Computed values

| formula | space group | case | functional | volume [Å³/atom] |
|---|---|---|---|---|
| CoIr3Ge2 | P-6m2 | at 8 GPa | r2SCAN | 13.3 |
| triclinic C8H12S4 | No. 2 | - | r²SCAN+D3(BJ)-ATM | 11.1 |